First-principles data

crystal & space group & system & theory & calculated minimum direct energy gap [eV] \\
\hline
Zn3O2S & Imm2 & (100) surface, 3.5 Å film & HSE06@PBE & 4.074 \\